Calculated properties

Formula, Symmetry, System, Method, Remark, Magnetic moment [μB/atom]
trigonal PdCr2S6, P-31m, external pressure of 2 GPa, PBEsol, -, 0.49
orthorhombic Cd4Rh3Ru3Cr2, Pmmm, -, PBEsol, doubtful, 0.08
tetragonal FeMn3Y2Si4, P-4m2, strained +4.5% in shear between [001] and [110], EV93, -, 0.63
rutile VO2, -, strained +1.5% in shear between [001] and [100], r2SCAN, -, 0.33